We ran DFT-PBE on a sheet of TiBr3 (+1.5% uniaxial strain along a shortest lattice vector, other dimensions held) and found that its work function is 4.9 eV. We ran DFT-PBE on Li2ZnOSe [P4/mmm] and found that its energy of formation is -1.3 eV per atom. When trigonal ReMo3S4Se4 [#156] (at p = 4 GPa) is calculated with PBE+D3(BJ), the lattice constant a is 3.157 Å, the lattice constant c is 23.91 Å, the density is 7.387 g/cm³ and the mean distance to the nearest neighbour is 2.437 Å. We ran WC on rhombohedral ScCuO2 and found that its mean electron mass is 0.66 electron masses. When tetragonal CuBa2TeSe6 [#87] is calculated with DFT-r2SCAN, the density of states within about 0.2 eV of the Fermi level is 0.230 states/eV per atom. When hexagonal CoSi [#194] is calculated with GFN1-xTB (tight binding), the shear modulus (Hill average) is 57.10 GPa, the Young's modulus (Hill average) is 155.1 GPa and the energy relative to the P213 structure is -4.17 meV/atom. When trigonal Si8C7Ge [#156] is calculated with DFT-r2SCAN, the density of states within about 0.4 eV of the Fermi level is 0.096 states/eV per atom. We ran optB88-vdW on LuPdIn [P-62m] (+2% biaxial strain in the (0001) plane) and found that its density of states within about 0.2 eV of the Fermi level is 0.654 states/eV per atom. We ran DFT-PBE on trigonal ZnGeN2 [#156] (+2.4% strain along [11-20], no Poisson relaxation) and found that its lowest optical phonon at the zone centre (negative if imaginary) is 119.3 cm⁻¹. We ran DFT-HSE06 on InNbO4 [P-4m2] and found that its calculated smallest direct gap is 3.743 eV. We ran DFT-PBE on monoclinic BiLiO3 [#15] (constrained to the LiNbO3 lattice) and found that its mean distance to the nearest neighbour is 2.008 Å and its mean distance from the Bi site to its 6 nearest neighbours is 2.108 Å. When rhombohedral Al4Ni3Co [#146] is calculated with MACE-MPA-0 (machine-learned potential), the energy of formation is -0.6 eV per atom. We ran DFT-PBEsol on zinc-blende AlP and found that its energy relative to the wurtzite structure is -3.09 meV/atom. We ran EAM (force field) on tetragonal Co11Ta5 [#99] and found that its bulk modulus is 227 GPa. When tetragonal HfO2 [#137] (+2% strain along [001], no Poisson relaxation) is calculated with DFT-PBEsol, the energy relative to the unstrained cell is 3.916 meV/atom and the uniaxial stress, positive in tension is 6.044 GPa. When SnPtS4 [P2/m] is calculated with MACE-MPA-0+D3(BJ) (machine-learned potential), the shear modulus (Hill average) is 28.48 GPa, the Young's modulus (Hill average) is 72.12 GPa and the Poisson's ratio (Hill average) is 0.266.